Calculated properties

With r²SCAN, we obtain for SnMgLi2Se2Te2 (space group #5) a formation energy of -0.94 eV/atom.